AM05 gives Ni4PtLa (Cmmm) a net magnetic moment of 0.16 μB/atom.
HSE06 predicts that a neutral oxygen-site vacancy (4-fold site) in Ru3BiO6 (R3) (30-atom host supercell, chemical potentials taken from the elemental phases) (remark: doubtful: it includes the strain energy of another functional's geometry) has a formation energy of 2.50 eV.
r2SCAN predicts that vanadium at the zirconium position in a sheet of ZrHf2S4Se2 (substituted fraction x = 1/4) has an ionization energy of 6.37 eV.
LDA predicts that gallium at the germanium position (next to 1 S) in ordered GeS0.5Te0.5 (Pmc2_1) (substituted fraction x = 1/16) (remark: doubtful: it includes the strain energy of another functional's geometry) has a substitution energy of -0.04 eV.